| Crystal | Space group | Functional | Computed band-gap energy [eV] |
|---|---|---|---|
| TiMo6 | R-3m | GGA-PBEsol | 0.00 |
| VRh3 | R-3m | LDA | 0.00 |